First-principles data

Within r²SCAN+rVV10, YbIn2Se4 in Cccm is found to have an average volume per atom of 27 Å^3/atom.